First-principles data

crystal  symmetry  case  theory  lowest optical phonon at the zone centre (negative if imaginary) [cm⁻¹]
SnAg₂Br₆  R-3, rhombohedral  at 4 GPa  HSE06+D3  25.47